DFT results

Na4Br3I (I-42m) / r²SCAN / highest Γ-point phonon frequency of the simulation cell: 181.8 1/cm
HfZr2Se3Te3 (P3m1) / HSEsol / theoretical band gap: 0.00 eV
In3GaN4 (P-43m) / LDA (remark: doubtful: it includes the strain energy of another functional's geometry) / mixing enthalpy with respect to F-43m GaN and F-43m InN: 24.10 meV/atom
AgCd2GaSe4 (I-42m) / vdW-DF3-opt2 / volume: 26.6 Å³/atom
Li2AgF3 (Immm) / r2SCAN+SOC / CBM effective mass: 0.70 mₑ
Cd2HgSe3 (Cc), biaxially strained by -0.75% in the (001) plane / Stillinger-Weber (force field) (remark: without LO-TO splitting) / highest phonon wavenumber at q = 0 (without LO–TO splitting): 253 1/cm
CsAgF5 (C2/m) / SOGGA11 / ΔHf: -1.49 eV per atom
LaLuSe3 (Pnma) / GGA-PBEsol / volume: 26.4 Å³/atom
RhPt3 (Pmmm) / PET-OMAD-S (machine-learned potential) (remark: without LO-TO splitting) / highest phonon wavenumber at q = 0 (without LO–TO splitting): 210 1/cm
Mg2SiO4 (magnesium orthosilicate) (Cmc21) / r²SCAN / distance from magnesium to the furthest atom in its first coordination sphere: 2.119 Å
SrGe2 (R-3m) / GGA-PBEsol (remark: doubtful) / basal-plane resistivity due to electron-phonon scattering at 300 K: 50.20 μΩ-cm / ρc (phonon-limited, 300 K): 24.69 μΩ-cm / electron-phonon coupling strength λ: 0.117 / mean free path le of conduction electrons at 300 K: 17.03 nm
LaNiGa3 (I4mm) / mBEEF / ΔHf: -0.71 eV per atom
Bi2O2S (bismuth oxysulfide) (Pnnm) / GGA-PBEsol / volume: 17.4 Å³/atom
LiYSe2 (P4/mmm), cell parameters taken from LiYS2 / HSE / theoretical band gap: 0.72 eV
Nb3Ru4Cu (I4/mmm), biaxially strained by -3.6% in the (001) plane / HSE (remark: doubtful) / density of states N(E) averaged over approximately EF ± 0.2 eV: 0.195 states/eV per atom
AgHg2GaTe4 (I-42m) / GGA-PBEsol / theoretical band gap: 0.00 eV